First-principles data

rupture of the Si–N linkage of Si(NH<sub>2</sub>)<sub>2</sub>F-NHSiH<sub>3</sub>, a molecular model of silicon nitride, by HF together with H<sub>3</sub>PO<sub>4</sub> in aqueous medium, extra explicit H2O: 3, etchant: 1 mol/L, preassociated, mechanism: associative | r2SCAN-D4/SMD//B3LYP-D4 (remark: this method missed its lab check) | fourth transition-state free energy with respect to infinitely separated reactants (2 hydrogen transfers, 25 °C): -75.1 kJ mol⁻¹ | Gibbs free energy of the fourth intermediate (adduct) relative to the separated reactants at 25 °C: -123.1 kJ mol⁻¹ | free energy of TS5 (Si-N bond breaking) at 25 °C with respect to the separated reactants: -87.7 kJ mol⁻¹ | relative Gibbs energy of the post-reaction complex (25 °C, separated reactants as zero): -114.4 kJ mol⁻¹